Calculations on GaCr(HF2)F5 (Pc, #7) with r2SCAN+U yield a net moment of 0.00 μB/atom. With DFT-r2SCAN, we obtain for rhodium diselenide (P-3m1, #164) a net moment of 0.00 μB/atom. With DFT-r2SCAN, we obtain for calcite-type barium carbonate a net moment of 0.00 μB/atom. Calculations on the hafnium iridium boride Hf2Ir6B (Fm-3m, #225) with DFT-PBE yield a net moment of 0.00 μB/atom.